DFT results

Calculations on the neutral Cu vacancy in CuZnBi [F-43m, cubic] (24-atom supercell) with r2SCAN yield an average outward displacement of the defect's nearest neighbors of -0.037 Å and a greatest distance moved by any host atom of 0.289 Å.
Calculations on a neutral O vacancy (3-fold site) in TbC3O6H3 [R3m] (26-atom cell) with PBEsol yield an average outward displacement of the defect's nearest neighbors of -0.524 Å and a greatest distance moved by any host atom of 0.886 Å.
Calculations on a neutral Ca-on-Pt antisite (8-fold site) in Ca4Pt3Ag [R-3m] (32-atom cell) with r2SCAN yield an average outward displacement of the defect's nearest neighbors of 0.207 Å and a greatest distance moved by any host atom of 0.226 Å.
Calculations on the neutral As vacancy in ordered In0.25Al0.75As0.5Sb0.5 [P-4m2, tetragonal] (32-atom supercell) with r2SCAN yield an average outward displacement of the defect's nearest neighbors of -0.243 Å and a greatest distance moved by any host atom of 0.532 Å.
Calculations on the neutral Br vacancy (site 1 of 6) in RbAg3Br6 [P1, triclinic] (30-atom supercell) with PBEsol yield an average outward displacement of the defect's nearest neighbors of -0.014 Å and a greatest distance moved by any host atom of 0.447 Å.
Calculations on a neutral Cd vacancy (site 1 of 3) in CdHgTe2 [Pm] (24-atom cell) with r2SCAN yield an average outward displacement of the defect's nearest neighbors of -0.213 Å and a greatest distance moved by any host atom of 0.289 Å.
With r2SCAN, we obtain for a neutral Ni antisite on the Si site (next to 3 Ni, 1 Ru and 6 Si) in RuPtNi2Si8 [P-1, triclinic] (36-atom supercell) an average outward displacement of the defect's nearest neighbors of -0.039 Å and a greatest distance moved by any host atom of 0.353 Å.
With r2SCAN, we obtain for the neutral Cu vacancy in Ba3Mg2Cu2Sb4 [P-3m1, trigonal] (44-atom supercell) an average outward displacement of the defect's nearest neighbors of 0.082 Å and a greatest distance moved by any host atom of 0.082 Å.
Calculations on the neutral Ir vacancy in IrPdZnSn [I-4m2, tetragonal] (32-atom supercell) with r2SCAN yield an average outward displacement of the defect's nearest neighbors of -0.005 Å and a greatest distance moved by any host atom of 0.090 Å.
Calculations on a neutral Mg antisite on the Mo site in Mg3MoO6 [R3, rhombohedral] (70-atom supercell) with PBEsol yield an average outward displacement of the defect's nearest neighbors of 0.114 Å and a greatest distance moved by any host atom of 0.170 Å.
With r2SCAN, we obtain for a neutral N antisite on the C site in Ti2Nb3CN4 [P-6m2, hexagonal] (40-atom supercell) an average outward displacement of the defect's nearest neighbors of -0.001 Å and a greatest distance moved by any host atom of 0.025 Å.
Calculations on the neutral Mn vacancy (9-fold site) in Ca2Mn2O2SSe [P1, triclinic] (32-atom supercell) with HSE06 yield an average outward displacement of the defect's nearest neighbors of 0.434 Å and a greatest distance moved by any host atom of 0.511 Å.
Calculations on the neutral Lu vacancy (4-fold site) in Lu5Ga3O [Fmmm, orthorhombic] (36-atom supercell) with r2SCAN yield an average outward displacement of the defect's nearest neighbors of 0.050 Å and a greatest distance moved by any host atom of 0.172 Å.
With r2SCAN, we obtain for the neutral Zr vacancy in Mg3ZrIr4 [Im-3m, cubic] (32-atom supercell) an average outward displacement of the defect's nearest neighbors of -0.056 Å and a greatest distance moved by any host atom of 0.056 Å.
With r2SCAN+rVV10, we obtain for the neutral S vacancy (site 1 of 5) in ordered W0.75Mo0.25S1.25Te0.75 [Pm, monoclinic] (24-atom supercell) an average outward displacement of the defect's nearest neighbors of -0.009 Å and a greatest distance moved by any host atom of 0.081 Å.
Calculations on a neutral Al antisite on the Ni site (site 3 of 5) in ordered Ni7Ga0.5Al0.5 [P4/mmm, tetragonal] (32-atom supercell) with r2SCAN yield an average outward displacement of the defect's nearest neighbors of 0.013 Å and a greatest distance moved by any host atom of 0.103 Å.